Computed values

At the HSE06-D3(BJ)//r2SCAN+rVV10 level, the etch step *Hf + *OH + HCl(g) → *Hf-Cl + H2O(g) (HCl turning OH into H2O; once the site has reacted with 1 HCl) on pristine amorphous HfO2 surface (1.19 nm² cell) (remark: not checked against measurements; a barrierless path may exist; a higher saddle may lie on the way; one patch of a glass that a learned potential made) shows an E_a,overall (largest rise from any state to a later one, incl. desorption) of 0.55 eV.

According to HSE06-D3(BJ)//r2SCAN+rVV10, the reaction OH* + EtSH → SEt* + H2O (surface group's replacement) on hydroxylated α-Al2O3(0001) surface (15.3 bridging OH nm⁻²) (1.37 nm² cell) (remark: not checked against measurements; a lower path may exist; the path ends above the lowest product, and the step's own rise may be far lower; the product isn't quite the equation's) has an E_a,overall incl. desorption (largest energy increase from any state to a later one) of 2.97 eV.

At the RPBE//r2SCAN+rVV10 level, the etch step (*N)2(*NH)SiH + HF(g) + H2O(g) → (*N)(*NH)SiHF + *NH + H2O(g) (HF breaking the Si-N back bond (to *N), with H2O as the proton's relay) on β-Si3N4(0001) with 6.0 Si-H and 6.0 NH per 100 Å² (1.50 nm² cell) (remark: r2SCAN+rVV10 missed its lab check on barriers; a better way to the gas may need less) shows an effective activation energy E_a,eff (largest rise from any state to any subsequent state, desorption included) of 0.93 eV.

According to HSE06-D3(BJ)//r2SCAN+rVV10, the etch step (*Si)3Si• + XeF2(g) → (*Si)3SiF + XeF(g) (the dangling bond taking F from XeF2) on H/Si(111) at a coverage of one H on every top-layer Si atom (1.15 nm² cell) (remark: this method missed its lab check on barriers; no saddle was found; other bonds change too; semilocal DFT tends to lower or remove radicals' barriers) has an effective activation energy E_a,eff (largest rise from any state to any subsequent state, desorption included) of 2.77 eV.

At the HSE06-D3(BJ)//r2SCAN+rVV10 level, the etch step (*O)3Si(OH) + H2O(g) + H2O(g) → (*O)2Si(OH)2 + *OH + H2O(g) (H2O breaking the Si-O back bond, with a second H2O as the proton's relay) on hydroxylated α-quartz SiO2(10-10) with 7.6 vicinal silanols nm⁻² (1.31 nm² cell) (remark: r2SCAN+rVV10 missed its lab check on barriers; a better way to the gas may need less; a lower path may exist) shows an effective activation energy E_a,eff (largest rise from any state to any subsequent state, desorption included) of 3.10 eV.